Simulation summary

When SnGa$_3$Rh$_4$La$_2$ [P$\bar{4}$m2] is calculated with r²SCAN (remark: metallic, and in good metals electrons carry most of the heat), the bulk over shear modulus is 4.26, the longitudinal sound speed is 4.34 km/s, the transverse sound speed is 1.83 km/s, the mean sound speed is 2.07 km/s, the Debye temperature is 229 K and the minimum lattice thermal conductivity is 0.61 W/(m K). We ran r2SCAN+rVV10 on C$_{24}$H$_{24}$O$_{18}$Yb$_2$ [P$\bar{1}$] and found that its bulk over shear modulus is 3.17, its longitudinal sound speed is 4.17 km/s, its transverse sound speed is 1.97 km/s, its mean sound speed is 2.21 km/s, its Debye temperature is 309 K and its minimum lattice thermal conductivity is 0.99 W/(m K).